InAlSb2 [P3m1] by SCAN → cell volume per atom 31.9 Å^3/atom